DFT results

At the TASK level, a Si dangling bond backed by two O and one Si near the SiO2/Si(111) interface (1.4 Å into the amorphous SiO2 from interface 1) (remark: one site in one model; the same calculation in HSE06 missed its lab check) shows a transition level above valence band of Si (+1/0) of 0.33 eV.